Simulation summary

Calculations on Sn-doped BP (F-43m, 6.7×10²⁰ cm⁻³, 1.56% of B sites substituted) (neutral dopants arranged periodically, fixed undoped r2SCAN cell, without spin-orbit interaction) with LAK on r2SCAN geometries (remark: the same calculation in HSE06 missed its lab check) yield an optical effective mass (undoped host with as many electrons in rigid bands) of 0.378 m_e and a unscreened plasma energy (undoped host with as many electrons in rigid bands) of 1.56 eV.

Calculations on Ge-doped AlAs (F-43m, 6.8×10²⁰ cm⁻³, 3.12% of As sites substituted) (neutral dopants arranged periodically, fixed undoped r2SCAN cell, without spin-orbit interaction) with TASK on r2SCAN geometries (remark: the same calculation in HSE06 missed its lab check) yield an optical effective mass (undoped host with as many holes in rigid bands) of 0.554 m_e and a unscreened plasma energy (undoped host with as many holes in rigid bands) of 1.30 eV.

With HSE06 on r2SCAN geometries, we obtain for Si3Ge (P-4m2) with B on 1.04% of the Si sites (3.8×10²⁰ cm⁻³) (ordered alloy, periodic array of neutral dopants, site beside 4 Si, at the undoped r2SCAN lattice, site symmetry -42m, no spin-orbit coupling) (remark: this method missed its lab check; another form is close in energy, and other methods may prefer it) an optical effective mass (undoped host with as many holes in rigid bands) of 0.331 m_e and a unscreened plasma energy (undoped host with as many holes in rigid bands) of 1.25 eV.

With r²SCAN, we obtain for Zn-doped AlSb (F-43m, 5.4×10²⁰ cm⁻³, 3.12% of Al sites substituted) (neutral dopant repeated periodically, cell clamped at the dopant-free r2SCAN+rVV10 lattice, SO coupling ignored) (remark: the same calculation in HSE06 missed its lab check) an optical effective mass (undoped host with as many holes in rigid bands) of 0.417 m_e and a unscreened plasma energy (undoped host with as many holes in rigid bands) of 1.33 eV.

With TASK on r2SCAN geometries, we obtain for SiGe (F-43m) with a substitutional vanadium concentration of 1.5×10²¹ cm⁻³ (6.25% of the silicon sublattice) (ordered alloy, periodically repeated neutral dopants, lattice constants fixed at the undoped r2SCAN values, no SOC) (remark: the same calculation in HSE06 missed its lab check) an optical effective mass (undoped host with as many holes in rigid bands) of 0.321 m_e and a unscreened plasma energy (undoped host with as many holes in rigid bands) of 2.51 eV.

With LAK on r2SCAN geometries, we obtain for InAlP2 (P-4m2) with Be on 3.12% of the In sites (3.4×10²⁰ cm⁻³) (ordered alloy, periodic array of neutral dopants, at the undoped r2SCAN lattice, no spin-orbit coupling) (remark: the same calculation in HSE06 missed its lab check) an optical effective mass (undoped host with as many holes in rigid bands) of 0.636 m_e and a unscreened plasma energy (undoped host with as many holes in rigid bands) of 0.859 eV.

Calculations on Zn-doped SiGe (F-43m, 3.7×10²⁰ cm⁻³, 1.56% of Si sites substituted) (ordered alloy, periodically repeated neutral dopants, lattice constants fixed at the undoped r2SCAN values, no SOC) with LAK on r2SCAN geometries (remark: the same calculation in HSE06 missed its lab check) yield an optical effective mass (undoped host with as many holes in rigid bands) of 0.334 m_e and a unscreened plasma energy (undoped host with as many holes in rigid bands) of 1.74 eV.

Calculations on cubic BN (F-43m) with S on 1.56% of the N sites (1.3×10²¹ cm⁻³) (periodic array of neutral dopants, at the undoped r2SCAN lattice, no spin-orbit coupling) with LAK on r2SCAN geometries (remark: the same calculation in HSE06 missed its lab check) yield an optical effective mass (undoped host with as many electrons in rigid bands) of 0.426 m_e and a unscreened plasma energy (undoped host with as many electrons in rigid bands) of 2.07 eV.

Calculations on BP (F-43m) with Ge on 6.25% of the B sites (2.7×10²¹ cm⁻³) (periodic array of neutral dopants, at the undoped r2SCAN lattice, no spin-orbit coupling) with r²SCAN (remark: the same calculation in HSE06 missed its lab check) yield an optical effective mass (undoped host with as many electrons in rigid bands) of 0.443 m_e and a unscreened plasma energy (undoped host with as many electrons in rigid bands) of 2.89 eV.

Calculations on AlSb (F-43m) with a substitutional carbon concentration of 1.1×10²¹ cm⁻³ (6.25% of the antimony sublattice) (neutral dopant repeated periodically, cell clamped at the dopant-free r2SCAN+rVV10 lattice, SO coupling ignored) with LAK on r2SCAN geometries (remark: the same calculation in HSE06 missed its lab check) yield an optical effective mass (undoped host with as many holes in rigid bands) of 0.446 m_e and a unscreened plasma energy (undoped host with as many holes in rigid bands) of 1.82 eV.

With LAK on r2SCAN geometries, we obtain for Si$_3$Ge (P-4m2) doped with bismuth to 3.8×10²⁰ cm⁻³ (3.12% of the germanium sites) (ordered alloy, periodically repeated neutral dopants, lattice constants fixed at the undoped r2SCAN values, no SOC) (remark: the same calculation in HSE06 missed its lab check; the sampled k-points may miss some valleys) an optical effective mass (undoped host with as many electrons in jellium) of 0.440 m_e and a unscreened plasma energy (undoped host with as many electrons in jellium) of 1.09 eV.

Calculations on BAs (F-43m) with Ge on 3.12% of the As sites (1.1×10²¹ cm⁻³) (periodic array of neutral dopants, at the undoped r2SCAN lattice, no spin-orbit coupling) with r²SCAN (remark: the same calculation in HSE06 missed its lab check) yield an optical effective mass (undoped host with as many holes in rigid bands) of 0.347 m_e and a unscreened plasma energy (undoped host with as many holes in rigid bands) of 2.13 eV.

Calculations on AlP (F-43m) with Mg on 3.12% of the Al sites (7.6×10²⁰ cm⁻³) (periodic array of neutral dopants, at the undoped r2SCAN lattice, no spin-orbit coupling) with LAK on r2SCAN geometries (remark: the same calculation in HSE06 missed its lab check) yield an optical effective mass (undoped host with as many holes in rigid bands) of 0.671 m_e and a unscreened plasma energy (undoped host with as many holes in rigid bands) of 1.25 eV.

With TASK on r2SCAN geometries, we obtain for AlP (F-43m) with Zn on 3.12% of the Al sites (7.6×10²⁰ cm⁻³) (periodic array of neutral dopants, at the undoped r2SCAN lattice, no spin-orbit coupling) (remark: the same calculation in HSE06 missed its lab check) an optical effective mass (undoped host with as many holes in rigid bands) of 0.631 m_e and a unscreened plasma energy (undoped host with as many holes in rigid bands) of 1.29 eV.